Relaxed structures from a DFT study of Mg on Ga's site next to Mg on Ga's site in Ga2O3 (C2/m); on the Ga site with 4 O at a mean 1.84 Å and the Ga site with 6 O at a mean 2.00 Å

They can include metastable forms, forms that only their symmetry keeps from distorting, and reference structures, such as a clean host or a free molecule. Many lattices were held, and may come from another functional. Learned potentials proposed many of the starting structures, and made any amorphous part.

A supercell with the defect (66 Ga, 2 Mg and 102 O atoms, net moment 2 μB), relaxed in HSE06:
170
Lattice="-3.3507 -4.5598 -11.2842 -1.3888 -12.1593 5.641 -10.8679 6.0797 -5.6454" pbc="T T T"
Ga -13.516 -1.485 -15.257
Ga -13.51 1.537 -15.263
O -13.059 -4.561 -13.482
O -13.042 -1.519 -13.486
O -13.052 1.525 -13.489
Ga -10.185 -3.038 -12.951
Ga -10.175 0 -12.95
O -9.202 -4.559 -12.659
O -9.194 -1.523 -12.655
Ga -13.408 -6.097 -12.31
Ga -13.404 -3.036 -12.318
Ga -13.386 0.001 -12.331
O -5.387 -4.555 -11.658
O -11.511 -6.065 -11.623
O -11.514 -3.04 -11.636
O -11.509 0.001 -11.641
O -13.565 -7.582 -10.861
O -7.449 -6.068 -10.926
O -13.567 -4.555 -10.907
O -7.441 -3.041 -10.941
O -13.554 -1.527 -10.907
Ga -5.551 -3.04 -10.253
Ga -11.681 -10.629 -10.237
Ga -11.682 -7.591 -10.216
Ga -5.551 -6.078 -10.249
Ga -11.678 -4.56 -10.234
Ga -11.675 -1.522 -10.229
Ga -11.674 1.513 -10.227
O -9.775 -7.594 -9.904
O -3.635 -6.056 -9.91
O -9.775 -4.562 -9.897
O -9.773 -1.521 -9.905
O -9.763 1.506 -9.912
Ga -8.783 -3.043 -9.661
Ga -8.786 -9.117 -9.627
Ga -8.783 -6.08 -9.63
Ga -8.773 -0.011 -9.63
O -12.032 -12.152 -9.08
O -12.023 -9.114 -9.065
O -5.893 -7.58 -9.082
O -5.892 -4.556 -9.089
O -5.897 -1.524 -9.092
O -11.991 -0.013 -9.061
O -12.015 3.033 -9.073
O -11.993 -6.055 -9.043
O -11.964 -3.043 -9.041
O -8.333 -12.164 -7.869
O -8.342 -9.112 -7.85
O -8.365 -3.04 -7.889
O -8.366 -6.058 -7.845
O -8.358 -0.023 -7.845
Ga -5.443 -10.62 -7.317
Ga -11.558 -9.123 -7.297
Ga -5.424 -7.602 -7.314
Ga -11.583 -6.094 -7.27
Ga -5.396 -4.571 -7.327
Ga -11.61 -3.039 -7.254
Ga -5.419 -1.524 -7.325
Ga -11.591 0.023 -7.275
Ga -11.567 3.042 -7.295
O -4.444 -12.146 -7.059
O -10.575 -10.643 -7.01
O -4.433 -9.112 -6.994
O -10.579 -7.598 -6.996
O -4.419 -6.091 -7.024
O -4.432 -3.042 -7.024
O -10.569 1.526 -7.012
O -10.571 4.559 -7.016
O -10.618 -4.563 -6.784
O -10.634 -1.517 -6.809
Ga -8.661 -13.679 -6.711
Ga -8.66 -10.642 -6.707
Ga -8.659 -7.598 -6.697
Ga -8.603 -4.536 -6.685
Ga -2.528 -3.04 -6.677
Ga -8.634 -1.544 -6.686
Ga -8.663 1.519 -6.696
O -6.771 -13.682 -6.019
O -6.78 -10.642 -6.01
O -12.899 -9.121 -6
O -6.769 -7.605 -6.023
O -12.936 -6.096 -6.004
O -6.725 -4.593 -6.03
O -6.741 -1.495 -6.025
O -6.779 1.523 -6.014
O -8.72 -3.044 -5.381
O -8.832 -12.169 -5.292
O -8.829 -9.122 -5.284
O -8.798 -6.092 -5.285
O -2.692 -4.567 -5.27
O -2.706 -1.528 -5.267
O -8.807 0.015 -5.285
O -8.831 3.051 -5.279
Ga -6.945 -12.162 -4.614
Ga -6.946 -9.123 -4.603
Ga -13.07 -7.609 -4.595
Ga -6.916 -6.083 -4.606
Ga -6.917 -3.037 -4.623
Ga -6.93 -0.001 -4.606
Ga -6.955 3.046 -4.598
O -11.116 -4.621 -4.455
O -11.092 -1.455 -4.372
O -5.031 -15.193 -4.272
O -5.038 -12.159 -4.287
O -5.039 -9.118 -4.274
O -11.148 -7.628 -4.275
O -5.02 -6.083 -4.283
O -5.027 -3.042 -4.283
O -5.04 -0.011 -4.264
O -11.144 1.555 -4.268
Ga -4.054 -13.673 -3.959
Ga -4.057 -10.639 -3.982
Ga -10.159 -9.147 -3.982
Ga -4.043 -7.604 -3.984
Ga -10.105 -6.161 -3.991
Ga -4.041 -4.561 -3.982
Mg -9.997 -3.048 -3.975
Ga -4.044 -1.524 -3.977
Ga -10.098 0.092 -3.969
O -7.297 -4.553 -3.457
O -7.303 -10.648 -3.449
O -7.292 -7.596 -3.448
O -7.304 -1.523 -3.449
O -7.298 1.517 -3.44
O -3.591 -13.677 -2.192
O -3.612 -10.641 -2.211
O -9.706 -9.121 -2.208
O -3.573 -7.595 -2.223
O -9.724 -6.068 -2.22
O -3.604 -4.549 -2.213
O -3.588 -1.519 -2.206
O -3.597 1.514 -2.215
O -9.724 -3.037 -2.122
Ga -6.838 -10.64 -1.678
Ga -6.832 -7.591 -1.671
Ga -6.842 -4.547 -1.676
Ga -6.849 -1.516 -1.669
O -5.844 -12.156 -1.388
O -5.86 -9.12 -1.4
O -5.853 -6.065 -1.403
O -11.946 -4.571 -1.379
O -5.854 -3.029 -1.385
Ga -3.947 -12.156 -1.051
Ga -3.955 -9.1 -1.057
Ga -3.934 -0.003 -1.054
Ga -10.054 -7.597 -1.047
Ga -3.939 -6.078 -1.045
Ga -10.043 -4.537 -1.028
Ga -3.938 -3.042 -1.045
O -2.096 -9.189 -0.384
O -8.172 -7.59 -0.372
O -2.072 -6.004 -0.388
O -2.041 -3.019 -0.362
O -8.158 -4.561 -0.35
O -4.186 -7.6 0.297
O -4.145 -10.661 0.36
O -10.216 -6.069 0.359
O -4.115 -4.532 0.355
Ga -2.294 -10.632 1.021
Mg -2.285 -7.588 1.015
Ga -2.213 -4.57 1.054
O -6.447 -9.12 1.376
O -6.433 -6.07 1.379
Ga -5.448 -7.597 1.636
Ga -5.468 -10.639 1.663
O -2.497 -12.161 2.199
O -2.484 -9.192 2.216
O -2.565 -6.013 2.23
Ga -2.077 -12.158 3.983
Ga -2.069 -9.128 3.971
